[r2SCAN+rVV10] hydroxylated m-ZrO2(-111) with 4.5 bridging OH/nm², reaction O-H* + Hf(NEtMe)4 → O-Hf(NEtMe)3* + HNEtMe (Hf(NEtMe)4 = tetrakis(ethylmethylamido)hafnium), 1.33 nm² surface unit cell (remark: this method missed its lab check on barriers): transition-state energy (relative to the separated reactants) = -2.05 eV
[CCSD(T)//ωB97X-D3(BJ)] the gas-phase dissociative electron attachment e⁻ + BOBr → BBr⁻ + O (remark: not checked against measurements): thermochemical threshold energy at 0 K = 8.02 eV
[r2SCAN-D4//ωB97X-D3(BJ)] gas-phase dissociative ionization e⁻ + BMe(AsH3) → BMe⁺ + AsH3 + 2 e⁻ (remark: not checked against measurements; a ground state's spin is unsure): thermochemical threshold energy at 0 K = 8.53 eV
[r2SCAN+rVV10] clean tungsten (110) surface, reaction MoCl5 → MoCl4* + Cl* at a full inhibitor layer of benzotriazole (bound by benzotriazole → C6H5N3*; 2.0 per nm²), less one molecule per cell,, 1.48 nm² surface unit cell: Bader charge of the reacting Mo atom at the transition state = 1.03 e, Bader charge of the reacting Cl atom at the transition state = -0.61 e